Simulation summary

At the SevenNet-0 (machine-learned potential) level, rhombohedral HfTa2Nb2C5 (hafnium tantalum niobium carbide) [R3m, #160] shows a lowest optical phonon at the zone centre (negative if imaginary) of 73.46 cm⁻¹.

At the GFN1-xTB (tight binding) level, WMo3S6Se2 [Pmm2] (remark: doubtful: it relaxed to a cell whose proportions differ from the given one's by over 8%) shows a lowest optical phonon at the zone centre (negative if imaginary) of 20.53 cm⁻¹.

According to DFT-PBEsol, alpha-LiAlO2 [R-3m] (+1.5% biaxial strain in the (0001) plane, other dimensions held) has a lowest optical phonon at the zone centre (negative if imaginary) of 238.8 cm⁻¹, a mean electronic relative permittivity of 3.138, a long-wavelength refractive index (mean over directions) of 1.771 and a birefringence (extraordinary less ordinary index) of -0.062. Experiment gives unstrained LiAlO2 (phase not stated) a refractive index of 1.606 (at 589 nm, along c).

At the DFT-PBEsol level, cubic Be-Mn-Co compound Be2MnCo [Fm-3m, #225] shows a lowest optical phonon at the zone centre (negative if imaginary) of 253.7 cm⁻¹.

According to rigid-ion Morse (force field), orthorhombic SnSiO4 [Cmmm, #65] has a lowest optical phonon at the zone centre (negative if imaginary) of -217.1 cm⁻¹.

At the MACE-MPA-0 (machine-learned potential) level, Sr2AlMnO5F [Pmmm] (remark: not the ground state) shows a lowest optical phonon at the zone centre (negative if imaginary) of 99.51 cm⁻¹.

At the GFN1-xTB (tight binding) level, trigonal SnSi3 (tin silicide) [P3m1, #156] (constrained to the GeSi3 lattice) shows a lowest optical phonon at the zone centre (negative if imaginary) of 18.54 cm⁻¹.

According to PET-OMat-S (machine-learned potential), Sc2InAlN4 [C2/m] (+0.8% uniaxial strain along [100]) has a lowest optical phonon at the zone centre (negative if imaginary) of 137.7 cm⁻¹.